{"formula": "Mg2PN3(100)/Na3P(0001) junction", "xc": "r2SCAN+rVV10 with HSE06 band edges", "valence band offset ΔE_v (positive if lower in Na3P) [eV]": -0.99, "conduction band offset ΔE_c (positive if lower in Na3P) [eV]": 3.00}
{"formula": "SnS2 on ZrNCl", "xc": "r2SCAN+rVV10", "interlayer binding energy per unit area [meV/Å^2]": 12.27, "interlayer spacing [Å]": 3.399, "interfacial dipole [eV]": 0.031}
{"formula": "Ir2Si on β-Ga2O3(001)", "xc": "r²SCAN", "interface energy per unit area [J m⁻²]": 1.27}
{"formula": "ZnAl2Se4(001) on a NaTmS2(10-14) substrate", "xc": "r2SCAN+rVV10", "ideal work of separation (W_sep) [J m⁻²]": 0.73, "closest atomic contact across the interface [Å]": 2.36, "interfacial dipole [eV]": 2.15}
{"formula": "junction between Ge and GaAsP (56.25% P) grown on GaAs(110)", "xc": "HSE06 + SOC", "valence band offset ΔE_v (positive if lower in GaAs0.4375P0.5625) [eV]": 0.756, "calculated bandgap of Ge [eV]": 0.711, "calculated bandgap of GaAs0.4375P0.5625 [eV]": 1.664}
{"formula": "NbPt2/Si(111) stack", "xc": "r2SCAN with HSE06 band edges", "remark": "this method failed its lab check", "E_c − E_F at the interface [eV]": 0.74, "E_F − E_v at the interface [eV]": 0.38}
{"formula": "Pd2Si(11-21) on a CdAs2(110) substrate", "xc": "r2SCAN+rVV10", "closest atomic contact across the interface [Å]": 2.46, "interfacial dipole [eV]": 1.20}
{"formula": "BP(110) covered by Pt5Se4(001)", "xc": "r2SCAN+rVV10 with HSE06 band edges", "remark": "this method failed a lab check: a barrier's change between two metals on one substrate", "E_c − E_F at the interface [eV]": 1.15, "E_F − E_v at the interface [eV]": 0.80}
{"formula": "film of AgMg(110) on HfC(001) (rock salt type)", "xc": "r2SCAN+rVV10", "separation work [J m⁻²]": 1.71, "work of adhesion (capped at twice the metal surface energy) [J m⁻²]": 1.71, "Young contact angle θ_Y [deg]": 55, "interfacial separation [Å]": 2.38}
{"formula": "Ni(111) on SnO2-ended BaSnO3(001) (cubic perovskite structure)", "xc": "r2SCAN+rVV10", "interfacial separation [Å]": 2.04}
{"formula": "ML h-BN contacted by Os(0001)", "xc": "r2SCAN+rVV10", "unrelaxed W_sep [J m⁻²]": 0.426, "interfacial spacing [Å]": 3.559, "WF of the contact [eV]": 5.443, "ΔE_vac on adding the sheet [eV]": -0.862}
{"formula": "Pm(0001) on a ZrS2(0001) substrate", "xc": "r2SCAN+rVV10", "remark": "this method failed a lab check: work of separation", "ideal work of separation (W_sep) [J m⁻²]": 2.76}
{"formula": "P-3m1 Sc2C(01-11) on F-43m CdTe(100)", "xc": "r2SCAN+rVV10 with HSE06 band edges", "remark": "this method failed a lab check: a barrier's change between two metals on one substrate", "E_c − E_F at the interface [eV]": 0.41, "E_F − E_v at the interface [eV]": 0.88}
{"formula": "Ta2Te3(20-1) on an AgInS2(101) substrate", "xc": "r2SCAN+rVV10", "closest atomic contact across the interface [Å]": 2.92, "interfacial dipole [eV]": -0.51}
{"formula": "Sr3Sn2O7(100) on a PrOBr(001) substrate", "xc": "r2SCAN+rVV10", "ideal work of separation (W_sep) [J m⁻²]": 0.39, "closest atomic contact across the interface [Å]": 3.16, "interfacial dipole [eV]": -0.12}
{"formula": "junction between SrHf0.25Ti0.75O3 and La0.5Bi0.5ScO3 grown on BaTiO3(001)", "xc": "a dielectric-dependent hybrid + SOC", "valence band offset ΔE_v (positive if lower in La0.5Bi0.5ScO3) [eV]": -0.733, "calculated bandgap of SrHf0.25Ti0.75O3 [eV]": 3.686, "calculated bandgap of La0.5Bi0.5ScO3 [eV]": 3.818}